DFT results

Q: What does CHGNet 0.3.0 (machine-learned potential) give for rock-salt InN (Fm-3m)?
A: The Hill-averaged shear modulus G_H is 34.49 GPa, the isotropic Young's modulus in the Voigt–Reuss–Hill (VRH) scheme is 92.70 GPa, the elastic tensor component C11 is 133.4 GPa, the elastic tensor component C12 is 81.83 GPa, the elastic tensor component C44 is 41.88 GPa and the Poisson's ratio (Voigt–Reuss–Hill average) is 0.344.

Task: estimate the PET-OMat-S (machine-learned potential) result for Cu9Pd2Pt (P4/mmm, no. 123).
Answer: frequency of the lowest Γ-point optical mode (negative values denote imaginary frequencies) 74.10 cm⁻¹

Task: estimate the r2SCAN0 result for AlO4W (C2/m, no. 12) ((001) biaxial strain, ε = +1.2%).
Answer: calculated energy gap 3.28 eV

Task: estimate the BLYP result for AsIn3Sb2 (P-3m1, no. 164) (uniaxial strain ε = +0.8% along [0001]).
Answer: D(E) averaged from about 0.4 eV below to about 0.4 eV above E_F 0.547 states/eV per atom